MACE-MPA-0 (machine-learned potential) gives YAgTe2 (space group #10) a heat of formation of -0.95 eV atom⁻¹.